First-principles data

[PBEsol] ScFeF6 (space group R-3, #148), keeping the FeAuF6 lattice: maximum local spin moment = 4.067 μB
[LDA+U] NiCuBa2O4 (space group C2/m, #12), (001) plane strained biaxially by -2%: maximum local spin moment = 0.577 μB
[rMS-RPBEl] NiCrF6 (space group R-3, #148): maximum local spin moment = 1.941 μB
[PBEsol] magnetite (Fe3O4) (space group Fd-3m), at 15 GPa (remark: doubtful: the run may have ended in a false, metastable or unconverged electronic or spin state): maximum local spin moment = 3.050 μB [expt.: Fe3O4 (Fd-3m) at ambient pressure: ordered moment = 3.7 μB (powder, for Fe, 298 K, B (octahedral) site, room temperature uncertain)]
[v2-sregTM] Hf2ZrVN4 (space group P4mm) (remark: not the ground state; doubtful): maximum local spin moment = 1.719 μB
[PBEsol] NiSr2BaO4 (space group C2/c, #15), P = 5 GPa: maximum local spin moment = 1.219 μB
[PBEsol] FeInSrF6 (space group P3m1, #156): maximum local spin moment = 3.969 μB
[HSE06] Zn2BeMnO4 (space group I-42m, #121): maximum local spin moment = 4.257 μB
[optB88-vdW] VK2Cl3F (space group Immm, #71) (remark: not the ground state): maximum local spin moment = 2.617 μB
[r2SCAN+rVV10] NaMnCl3 (space group R-3), +1.5% biaxial strain in the (11-20) plane: maximum local spin moment = 4.585 μB
[PBEsol+SOC] FeCe2KO6 (space group R-3, #148) (remark: doubtful: the run may have ended in a false, metastable or unconverged electronic or spin state): maximum local spin moment = 1.150 μB, largest single-atom μ_orb (magnitude) = 0.554 μB
[WC] plutonium(III) chloride (space group P6_3/m, #176): maximum local spin moment = 4.862 μB